First-principles data

## HfSn2GeO8 in P-4m2, tetragonal
DFT-r2SCAN results
cell parameter a: 3.910 Å
cell length c: 10.16 Å